With r2SCAN with spin–orbit coupling, we obtain for electron transport in barium yttrium oxide Ba3Y4O9 (space group R32, rhombohedral) a thermopower S with 1e+18 carriers/cm³ at 300 K of -523 μV K⁻¹, a thermopower S with 1e+19 carriers/cm³ at 300 K of -334 μV K⁻¹, a thermopower S with 1e+20 carriers/cm³ at 300 K of -193 μV K⁻¹ and a thermopower S with 1e+21 carriers/cm³ at 300 K of -104 μV K⁻¹.